formula, symmetry, case, method, remark, result
rhombohedral barium titanate, -, gold substituting for barium, r2SCAN with HSE06 band edges, "spin-orbit coupling matters here, and is left out; less sure for a partly filled d or f shell; the carriers may be the host's own; a charge may not be stable; the host's gap is unsure; this method missed its lab check", E(+2/+3) - E_VBM 0.35 eV; E_CBM - E(+2/+3) 3.61 eV; E(+1/+2) - E_VBM 0.37 eV; E_CBM - E(+1/+2) 3.59 eV
tetragonal germanium dioxide, -, "gold substituting for germanium, global-minimum configuration found for each charge state", DD-r2SCAN, not checked against measurements, "E(−1/0) - E_VBM 3.19 eV; shift per unit pressure of the (0/-1) defect level measured from the valence band edge, ET − EV 14 meV/GPa; rate of change with pressure of EC − ET for the (0/-1) level 38 meV/GPa"
B-tantalum pentoxide, C2/c, interstitial cobalt, G0W0@r2SCAN + r2SCAN relaxation energies, a lower state may be missing; less sure for a partly filled d or f shell; the host's gap is unsure; not converged with the cell's size; not checked against measurements, E(+3/+4) - E_VBM 0.79 eV
zinc-blende ZnS, F-43m, "vacancy of Zn, net spin 1 μB at charge +1 and 0 μB at charge 0", HISS, this method missed its lab check, E(0/+1) - E_VBM 0.42 eV; E_CBM - E(0/+1) 3.50 eV
monoclinic ZrO2, P21/c, "Au on Zr's site, net spin 0 μB at charge -1 and 1 μB at charge -2", HSE06, -, E(−2/−1) - E_VBM 3.31 eV; E_CBM - E(−2/−1) 1.98 eV
cubic gallium arsenide, -, "oxygen-vacancy pair (O_{As}–Va_{As}), total magnetic moment 1 μB for q = -1 and 0 μB for q = -2, metastable configuration at q = -1", DD-r2SCAN, one charge is never the lowest (negative U); the same atoms are lower as another defect, E(−2/−1) - E_VBM 1.07 eV; E_CBM - E(−2/−1) 0.28 eV
trigonal Te, P3121, interstitial Si, HSE06, "an unsure finite-size correction; a lower state may be missing; spin-orbit coupling matters here, and is left out; a charge may not be stable; this method missed its lab check", E(+1/+2) - E_VBM 0.15 eV; E_CBM - E(+1/+2) 0.47 eV; E(0/+1) - E_VBM 0.23 eV; E_CBM - E(0/+1) 0.38 eV
2H-aluminum nitride, -, "hafnium-vacancy pair (Hf_{Al}–Va_{N}), global-minimum configuration found for each charge state", HSE06, not checked against measurements, "E(0/+1) - E_VBM 3.36 eV; shift per unit pressure of the (+1/0) defect level measured from the valence band edge, ET − EV 3 meV/GPa; rate of change with pressure of EC − ET for the (+1/0) level 41 meV/GPa"
theta-alumina, -, "hafnium-vacancy pair (Hf_{Al}–Va_{O}), global-minimum configuration found for each charge state", r2SCAN, not checked against measurements, "E(0/+1) - E_VBM 3.62 eV; shift per unit pressure of the (+1/0) defect level measured from the valence band edge, ET − EV -3 meV/GPa; rate of change with pressure of EC − ET for the (+1/0) level 48 meV/GPa"
4H-silicon carbide, -, "vacancy-hydrogen pair (Va_{C}–H_{i}), quasi-cubic C site, spin moment 0 μB in charge state +1 and 1 μB in charge state 0", DD-r2SCAN, -, E(0/+1) - E_VBM 2.06 eV; E_CBM - E(0/+1) 1.44 eV
Al7BN8, Cm, "interstitial tantalum, ordered phase of the alloy", HSE06, "a lower state may be missing; spin-orbit coupling matters here, and is left out; less sure for a partly filled d or f shell; a charge may not be stable; the carriers may be the host's own; the host's gap may be too narrow; this method missed its lab check", E(−2/−1) - E_VBM 4.95 eV; E_CBM - E(−2/−1) 0.09 eV
c-boron nitride, -, "oxygen-sulfur pair (O_{N}–S_{N}), global-minimum configuration found for each charge state", r2SCAN, the pair may not be bound; not checked against measurements, "E(0/+2) - E_VBM 3.78 eV; shift per unit pressure of the (+2/0) defect level measured from the valence band edge, ET − EV 9 meV/GPa; rate of change with pressure of EC − ET for the (+2/0) level -5 meV/GPa"
monoclinic HfO2, P21/c, "Ta on Hf's site next to interstitial H, in its lowest form at each charge", HSE06, not checked against measurements, "E(−1/0) - E_VBM 4.98 eV; shift per unit pressure of the (0/-1) defect level measured from the valence band edge, ET − EV 18 meV/GPa; rate of change with pressure of EC − ET for the (0/-1) level -18 meV/GPa"
2H-molybdenum ditelluride, P6_3/mmc, fluorine substituting for tellurium, HSE06, this method missed its lab check, E(0/+1) - E_VBM 0.50 eV; E_CBM - E(0/+1) 0.70 eV
silicon carbodiimide nitride, Aea2, cobalt substituting for silicon, HSE06, less sure for a partly filled d or f shell; the host's gap may be too narrow; this method missed its lab check, E(0/+1) - E_VBM 0.18 eV; E_CBM - E(0/+1) 5.60 eV; E(−1/0) - E_VBM 0.93 eV; E_CBM - E(−1/0) 4.85 eV; E(−2/−1) - E_VBM 2.79 eV; E_CBM - E(−2/−1) 2.99 eV
Au atom inserted into amorphous SiO2, -, "ensemble mean over amorphous models, lowest-energy site in each", r2SCAN+rVV10 on r2SCAN geometries, not checked against measurements; a learned potential made the glass, E(0/+1) - E_VBM 3.26 eV; E(−1/0) - E_VBM 3.88 eV
Si_Sn in a puckered SnSe single layer without substrate, -, -, HSE06, one charge is never the lowest in HSE06 (negative U); such values missed their lab check, E(0/+1) - E_VBM 0.16 eV; E_CBM - E(0/+1) 1.44 eV; CTL (+1/0) w.r.t. vacuum -4.61 eV
α-tellurium dioxide, P4_12_12, gadolinium substituting for tellurium, DD-RSH-CAM, the host's gap may be too wide; this method missed its lab check; 4f levels left out, E(+2/+3) - E_VBM 0.55 eV; E_CBM - E(+2/+3) 4.42 eV; E(+1/+2) - E_VBM 1.40 eV; E_CBM - E(+1/+2) 3.57 eV; E(−1/+1) - E_VBM 1.44 eV; E_CBM - E(−1/+1) 3.53 eV
diamond-cubic germanium, -, "bismuth-carbon pair (Bi_{Ge}–C_{Ge}), net spin moment: 1 μB for charge 0, 0 μB for charge -1", DD-r2SCAN, -, E(−1/0) - E_VBM 0.62 eV; E_CBM - E(−1/0) 0.08 eV
rutile tin dioxide, -, "iridium substituting for tin, global-minimum configuration found for each charge state", HSE06, not checked against measurements, "E(+1/+2) - E_VBM 0.28 eV; shift per unit pressure of the (+2/+1) defect level measured from the valence band edge, ET − EV -2 meV/GPa; rate of change with pressure of EC − ET for the (+2/+1) level 57 meV/GPa"
AlGaSb2, P-4m2, "palladium substituting for gallium, ordered phase of the alloy", HSE06, "spin-orbit coupling matters here, and is left out; may be too deep; less sure for a partly filled d or f shell; a lower state may be missing", E(−1/0) - E_VBM 0.44 eV; E_CBM - E(−1/0) 0.66 eV
α-quartz silica, P3_221, "zirconium-zirconium pair (Zr_{Si}–Zr_{Si}), total magnetic moment 0 μB for q = 0 and 1 μB for q = -1, metastable configuration at q = -1", HSE06, the same atoms are lower as another defect; the pair isn't bound at some charges, E(−1/0) - E_VBM 7.53 eV; E_CBM - E(−1/0) 0.29 eV
Al8SbAs7, F-43m, "barium substituting for aluminum, ordered alloy, 16e, As×4 at 2.48 Å on average", G0W0@r2SCAN + r2SCAN relaxation energies, not converged with the cell's size; not checked against measurements, E(−1/0) - E_VBM 0.93 eV
bixbyite yttrium oxide, -, "fluorine substituting for oxygen, total magnetic moment 1 μB for q = 0 and 0 μB for q = -1, metastable configuration at q = -1", HISS, the host itself traps this carrier about as well; this method missed its lab check, E(−1/0) - E_VBM 6.28 eV; E_CBM - E(−1/0) 0.14 eV